DFT results

According to DFT (PBEsol), Se_Ag (site 2 of 2) in silver thioarsenate (Ag3AsS4) (Pmn2_1, #31) (sublattice concentration 1/12) has a net spin magnetic moment per cell of 1 μ_B and a maximum site-projected spin moment of 0.245 μ_B. According to r2SCAN meta-GGA, Mo_Nb in ZrNb3O6 (R-3, #148) (sublattice concentration 1/12) has a net spin magnetic moment per cell of 1 μ_B and a maximum site-projected spin moment of 0.634 μ_B. At the DFT-LDA level, tin-site vanadium in HfZr2SnSe8 (P-3m1, #164) (sublattice concentration 1/4) shows a net spin magnetic moment per cell of 0.913 μ_B and a maximum site-projected spin moment of 0.799 μ_B. According to r2SCAN meta-GGA, Cr_Sn in orthorhombic cadmium orthostannate (sublattice concentration 1/4) has a net spin magnetic moment per cell of 2 μ_B and a maximum site-projected spin moment of 1.842 μ_B. At the r2SCAN+rVV10 level, neutral In_i in In3GaAl3N7 (R3m, #160) (42 atoms per supercell) (remark: doubtful) shows a net spin magnetic moment per cell of 0.250 μ_B and a maximum site-projected spin moment of 0.026 μ_B. At the PBEsol+U level, Re substituting for In in delafossite CuInO2 (R-3m) (1 in 7) (remark: doubtful: the moment doesn't fit the electron count, so bands are partly filled on this k-mesh) shows a net spin magnetic moment per cell of 2.88 μ_B and a maximum site-projected spin moment of 2.135 μ_B. At the MS0 level, P substituting for O (next to 1 Te) in γ-TeO2 (P212121) (6.25% P) shows a net spin magnetic moment per cell of 0.999 μ_B and a maximum site-projected spin moment of 0.361 μ_B. At the r2SCAN meta-GGA level, Rh_Ru in Y5Ru2O12 (C2/m, #12) (sublattice concentration 1/4) shows a net spin magnetic moment per cell of 9 μ_B and a maximum site-projected spin moment of 1.692 μ_B. At the r2SCAN+rVV10 level, Sn_P in magnesium germanium phosphide (MgGeP2) (I-42d, #122) (sublattice concentration 1/16) shows a net spin magnetic moment per cell of 1 μ_B and a maximum site-projected spin moment of 0.416 μ_B. At the SCAN level, a neutral Li vacancy (6-fold site) in NaLi4NBr2 (R-3m) (32-atom cell) shows a net spin magnetic moment per cell of 1 μ_B and a maximum site-projected spin moment of 0.352 μ_B. At the r2SCAN meta-GGA level, Cu_Mn in tetragonal perovskite potassium manganese trifluoride (I4/mcm, #140) (sublattice concentration 1/8) shows a net spin magnetic moment per cell of 4 μ_B and a maximum site-projected spin moment of 4.365 μ_B. At the WC level, neutral Vac_Ga in In2GaN3 (C222_1, #20) (24 atoms per supercell) shows a net spin magnetic moment per cell of 2.991 μ_B and a maximum site-projected spin moment of 0.758 μ_B. At the TASK level, neutral As_i in Al7As6Sb (R3m, #160) (42 atoms per supercell) shows a net spin magnetic moment per cell of 1 μ_B and a maximum site-projected spin moment of 0.284 μ_B. At the DFT (PBEsol) level, Sc_Zr in K2Li2ZrTe4 (C222, #21) (sublattice concentration 1/4) (remark: doubtful) shows a net spin magnetic moment per cell of 0.221 μ_B and a maximum site-projected spin moment of 0.025 μ_B. At the r2SCAN+rVV10 level, Ge_Al (site 1 of 5) in InAl5AsSb5 (P3m1, #156) (sublattice concentration 1/20) (remark: doubtful: the moment doesn't fit the electron count, so bands are partly filled on this k-mesh) shows a net spin magnetic moment per cell of 0.555 μ_B and a maximum site-projected spin moment of 0.086 μ_B. According to r2SCAN meta-GGA, a neutral Ru vacancy in K2RuF2Cl4 (C2/m) (36-atom cell) has a net spin magnetic moment per cell of 6 μ_B and a maximum site-projected spin moment of 1.616 μ_B.